DFT results

Task: estimate the SCAN+rVV10 result for CsRbH<sub>2</sub>Br<sub>2</sub>Cl<sub>2</sub> (C2).
Answer: volume per atom 30 Å³ per atom

Task: estimate the BEEF-vdW result for Co<sub>5</sub>Cu<sub>2</sub>Al<sub>7</sub> (P4/mmm).
Answer: density of states N(E) averaged over approximately E<sub>F</sub> ± 0.4 eV 0.418 states/eV per atom

Task: estimate the PBEsol result for CrIr2Rh (I4/mmm).
Answer: formation energy from the elements -0.1 eV atom⁻¹

Task: estimate the vdW-DF-C09 result for Pd substituting for Ni in ZrNi4In (F-43m) (1 in 16).
Answer: density of states N(E) averaged over approximately E<sub>F</sub> ± 0.4 eV 0.839 states/eV per atom

Q: What does r2SCAN give for rhodium substituting for platinum (Rh<sub>Pt</sub>) (site 3 of 3) in tetragonal Pt<sub>3</sub>Al (P4/mbm) (substitution level 1/24)?
A: The a-axis lattice constant is 5.469 Å, the unit-cell edge length c is 7.862 Å, the average distance from the dopant site to its 12 nearest neighbors is 2.715 Å and the volumetric strain based on volume per atom is -0.315 %.

Q: What does LDA give for the (100) surface plane of Ir<sub>3</sub>Ni (I4/mmm) (film 5.6 angstroms in thickness)?
A: The density of states N(E) averaged over approximately E<sub>F</sub> ± 0.2 eV is 1.486 states/eV per atom.

Task: estimate the HISS result for gold substituting for germanium (Au<sub>Ge</sub>) in Hf<sub>3</sub>Ge<sub>2</sub> (P4/mbm) (substitution level 1/12).
Answer: density of states N(E) averaged over approximately E<sub>F</sub> ± 0.4 eV 0.484 states/eV per atom

Q: What does LDA give for FeCoNi3 (I4mm) (remark: doubtful: it includes the strain energy of another functional's geometry)?
A: The formation energy from the elements is 0.0 eV atom⁻¹.

Q: What does r2SCAN give for La<sub>4</sub>Ag<sub>2</sub>As<sub>4</sub>SO (Cm) (remark: doubtful: the cell and its end members may not have kept one structure)?
A: The mixing energy relative to La<sub>2</sub>AgAs<sub>2</sub>O and La<sub>2</sub>AgAs<sub>2</sub>S in the C2/m structure is 43.55 meV per atom.

Task: estimate the r2SCAN result for the (010) surface plane of Ti<sub>2</sub>V<sub>3</sub>Si<sub>4</sub> (P2<sub>1</sub>/c) (film 12.8 angstroms in thickness).
Answer: mean nearest-neighbor separation 2.435 Å, extent of the slab's atomic coordinates along the surface normal 11.75 Å and minimum distance between any two atoms 2.339 Å

Task: estimate the r²SCAN+rVV10 result for Mg substituting for Bi in LuBi2O4At (P4/mmm) (1 in 8) (remark: doubtful).
Answer: net magnetic moment of the simulation cell (spin only) 0.325 μB and maximum local spin moment 0.083 μB

Q: What does r2SCAN give for B<sub>7</sub>N<sub>5</sub>P<sub>2</sub> (R3m)?
A: The density of states N(E) averaged over approximately E<sub>F</sub> ± 0.4 eV is 0.051 states/eV per atom.